Task: estimate the r²SCAN+rVV10 result for a neutral B atom on Al's site in bare AlAs(110) surface (cell cross-section 1.36 nm² parallel to the surface).
Answer: mean B–host bond length ⟨d⟩ at a site in the outermost atomic layer 2.07 Å, avg. B-host bond length (B in atomic layer 2) 2.16 Å, mean B–host bond distance with B in the 3rd atomic layer 2.17 Å, average B–host bond length in the fourth layer 2.17 Å and mean B-host bond distance (B in the 6th atomic layer) 2.17 Å